{"compound": "Gd3Ru", "space_group": "Pnma", "method": "r2SCAN", "Drude plasma energy ħΩ_p [eV]": 2.21, "RMS Fermi velocity [×10⁵ m/s]": 2.53, "ρλ [×10⁻¹⁶ Ω m²]": 27.1, "minimum unscreened plasma frequency [eV]": 2.00, "largest principal plasma frequency [eV]": 2.53, "resistivity scaling figure of merit ρλ for the best axis [×10⁻¹⁶ Ω m²]": 21.9}
{"compound": "La3Y2Mg", "space_group": "P4/mmm", "method": "r2SCAN", "Drude plasma energy ħΩ_p [eV]": 2.70, "RMS Fermi velocity [×10⁵ m/s]": 3.49, "ρλ [×10⁻¹⁶ Ω m²]": 24.6, "minimum unscreened plasma frequency [eV]": 1.39, "largest principal plasma frequency [eV]": 3.16, "resistivity scaling figure of merit ρλ for the best axis [×10⁻¹⁶ Ω m²]": 18.6}
{"compound": "La2Pt2Si", "space_group": "Immm", "method": "r2SCAN", "Drude plasma energy ħΩ_p [eV]": 2.97, "RMS Fermi velocity [×10⁵ m/s]": 4.10, "ρλ [×10⁻¹⁶ Ω m²]": 24.9, "minimum unscreened plasma frequency [eV]": 2.50, "largest principal plasma frequency [eV]": 3.60, "resistivity scaling figure of merit ρλ for the best axis [×10⁻¹⁶ Ω m²]": 18.7}
{"compound": "LaY3Ag4", "space_group": "P4/mmm", "method": "r2SCAN", "Drude plasma energy ħΩ_p [eV]": 4.24, "RMS Fermi velocity [×10⁵ m/s]": 5.26, "ρλ [×10⁻¹⁶ Ω m²]": 15.2, "minimum unscreened plasma frequency [eV]": 4.20, "largest principal plasma frequency [eV]": 4.32, "resistivity scaling figure of merit ρλ for the best axis [×10⁻¹⁶ Ω m²]": 15.1}